Calculated properties

transition-state theory on optB88-vdW//r2SCAN+rVV10 run on product state of Ru(chd)(CO)3 → Ru(chd)(CO)2* + CO on amorphous HfO2 with 6.7 OH per nm², reaction Ru(chd)(CO)2* + H2 → Ru(chd)(CO)(H2)* + CO, 1.19 nm² supercell, gas pressure 10 Pa (remark: not checked against measurements; one patch of a glass that a learned potential made; with estimated vibrations) finished: log10 of the net rate per site in s⁻¹, ignoring competing reactions (150 °C) = -14.0, log10 of the net rate per site in s⁻¹, ignoring competing reactions (250 °C) = -10.7, log10 of the net rate per site in s⁻¹, ignoring competing reactions (350 °C) = -8.4, log10 of the net rate per site in s⁻¹, ignoring competing reactions (450 °C) = -6.8